Simulation summary

## zinc-blende GaAs [#216], tellurium at the arsenic position next to a gallium antisite on the arsenic site, Q = 0, S = 1/2, point group ~Cs
PBEsol on HSE06 geometries results
integrated spin density summed over all As sites: 0.41 electrons
integrated spin density summed over all Ga sites: 0.55 electrons
integrated spin density summed over all Te sites: 0.04 electrons